DFT results

With PBE, we obtain for ordered Hg$_{0.5}$Zn$_{0.5}$Te (P3m1) a formation energy of -0.28 eV per atom.
Calculations on the (110) surface plane of B3 titanium carbide (8.3 Å thick film) with LAK (remark: doubtful: it includes the strain energy of another functional's geometry) yield a surface energy of 2.09 J/m². Experimentally, TiC (Fm-3m) has a mean surface energy of 1.19 J/m² (polycrystal).
With r2SCAN+rVV10, we obtain for ordered Sn$_{0.5}$Ge$_{0.5}$Bi$_2$Te$_4$ (P-1) a lattice constant a of 4.372 Å, a lattice constant b of 7.582 Å and a lattice constant c of 14.31 Å.
Calculations on the (001) surface plane of TiGe$_2$O$_6$ (C2/c) (5.2 Å thick film) with r2SCAN (remark: doubtful: the result may have an error that comes from the set-up or the analysis) yield an ionization potential of 7.91 eV.
With PBEsol, we obtain for the (010) surface plane of SbPO$_4$ (antimony phosphate) (P2$_1$/m) (7.3 Å thick film) an ionization potential of 6.92 eV.
Calculations on the point defect Sb$_{Ge}$ (6-fold site) in ordered Ge$_{1.5}$Si$_{1.5}$N$_4$ (Imm2) (1 of 6 replaced) with PBEsol (remark: doubtful: two programs disagree under PBEsol) yield a substitution energy of 3.60 eV.
With PBE, we obtain for the point defect Au$_{Al}^{×}$ in MgAu$_2$Al (P6$_3$/mmc) (32 atoms per supercell) a mean outward shift of the defect site's first shell of neighbours of 0.131 Å and a largest shift of a host atom of 0.131 Å.
Calculations on the (11-20) surface plane of In$_2$CO (P-6m2) (7.7 Å thick film) with LDA yield a calculated band gap of 0.00 eV.
With PBE, we obtain for Au substituting for Pt in L10 FePt (P4/mmm) (under +1.6% of biaxial strain in the (001) plane, 25% Au) a density of states within about 0.4 eV of the Fermi level of 0.804 states/eV per atom, a spin polarisation near the Fermi level of -58.58 %, a net spin moment of the cell of 13.23 μB and a largest spin moment on one atom of 2.987 μB.
With LDA, we obtain for the (11-20) surface plane of MgSnN$_2$ (magnesium tin nitride) (R3m) (8.4 Å thick film) a mean distance to the nearest neighbour of 1.997 Å, a distance between the film's outermost nuclei of 6.883 Å and a shortest distance between two atoms of 1.921 Å.
Calculations on ordered NaTa$_{0.5}$Nb$_{0.5}$O$_3$ (P4/mmm) with MACE-MPA-0 (machine-learned potential) yield an elastic constant C44 of 72.70 GPa, a highest zone-centre vibration of the computed cell of 897.7 cm⁻¹, a Poisson's ratio (Hill average) of 0.269, a longitudinal speed of sound in a polycrystal of 7.631 km/s, a transverse speed of sound in a polycrystal of 4.293 km/s and an elastic Debye temperature of 608.6 K.
With rigid-ion Morse (force field), we obtain for ordered MgZnSi$_{0.5}$Ge$_{0.5}$O$_4$ (Cm) a bulk modulus of 105 GPa.